chalcopyrite-type zinc silicon phosphide by DFT-r2SCAN => formation energy -0.4 eV per atom; vs measured: formation enthalpy = -123.9 kJ/mol
Sc2V3O8 (C2/m) by DFT-r2SCAN => shear modulus 76.7 GPa, Young's modulus 203 GPa
IrO3 (R-3c) by DFT-r2SCAN => shear modulus 103 GPa, Young's modulus 244 GPa
MgGa2SiAs4 (I-42m) by r²SCAN+rVV10 => formation energy -0.4 eV per atom
Y4Rh7As6 (Im-3m) by DFT-r2SCAN => density 8.67 g/cm³, energy above competing phases 8 meV/atom, cohesive energy 5.32 eV/atom, states at Fermi level 0.40 per eV per atom
zinc hexafluorostannate (R-3) by DFT-r2SCAN => formation energy -2.7 eV per atom
LaHf3N4 (P63/mmc), (0001) surface by DFT-r2SCAN => work function 3.1 eV
TiCoBi (F-43m) by DFT-PBEsol => density 9.96 g/cm³, energy above competing phases -63 meV/atom
NbFeB (Cmcm) by DFT-r2SCAN => magnetic moment 0.7 μB per atom
radium fluoride (Fm-3m) by r²SCAN+U => magnetic moment 0.0 μB per atom
pyrite-type nickel diarsenide (Pa-3) by DFT-r2SCAN => formation energy -0.3 eV per atom
CsPO2F2 (Pnma) by DFT-r2SCAN => bulk modulus 16 GPa